ordered Sn<sub>0.375</sub>Si<sub>0.125</sub>Ge<sub>0.5</sub> (No. 38) was studied in optB88-vdW, where its mean density of states in a window of roughly ±0.2 eV centred on E<sub>F</sub> equals 0.097 states/eV per atom.
Within PBEsol, Au<sub>4</sub>Nb (No. 87) is found to have a mean density of states in a window of roughly ±0.2 eV centred on E<sub>F</sub> of 0.927 states/eV per atom, a VRH shear modulus G of 31.93 GPa, a modulus of elasticity (Hill average) of 90.71 GPa, a single-crystal elastic constant C11 of 223.4 GPa, a single-crystal elastic constant C12 of 175.9 GPa and a single-crystal elastic constant C13 of 174.1 GPa.